Calculated properties

hydroxylated monoclinic HfO2(-111) slab carrying 2.3 terminal OH groups, 2.3 bridging OH groups and 2.3 H2O molecules per square nanometer of surface, surface Hf atom (bonded to 6 O, and to S of the adsorbate; 2.0 Å below the adsorbate-free surface's top heavy atom) beside intact adsorbed EtSH, coverage 0.76 per nm² / r²SCAN on r²SCAN+rVV10 geometries / initial-state Bader charge of Hf (no core hole) 2.63 e / atoms-in-molecules (AIM) charge on Hf with the core vacancy present and its charge counted 2.74 e